Simulation summary

At the DFT (PBEsol) level, the neutral Vac_Ti defect (site 4 of 6) in ordered Zr0.4Ti0.6 in Cm (cell size N_atoms = 30) shows an average outward breathing displacement of the defect's nearest neighbours of 0.002 Å and a largest host-atom relaxation distance of 0.135 Å.